Simulation summary

r2SCAN+rVV10 predicts that one H2O molecule on free-standing pristine monolayer InSe (in its physisorption well) has a center-of-mass height h_COM measured from the sheet midplane of 5.28 Å, an angle between the line from the molecule's O to the mean of its H and the normal that points away from the sheet of 95 degrees, a Bader charge q of the molecule of -0.01 e, a minimum H(molecule)–Se(membrane) separation of 2.92 Å, a minimum O(molecule)–Se(membrane) separation of 3.47 Å and a minimum O(molecule)–In(membrane) separation of 3.85 Å.
r2SCAN meta-GGA gives Cl_O in amorphous In-Ga oxide (In:Ga = 2:1) (O position, pre-defect bond distances (Å): 1.85 (Ga), 2.17 (In), 2.18 (In), 2.23 (Ga)) (remark: a learned potential made the glass; not checked against measurements; one site in one model) an energy change on filling the oxygen vacancy from ½Cl2 (charge 0 before and +1 after, Fermi level at the conduction band edge, negative if favourable) of -2.10 eV and an energy change on filling the oxygen vacancy from ½Cl2 (charge +2 before and +1 after, Fermi level at the conduction band edge, negative if favourable) of -1.04 eV.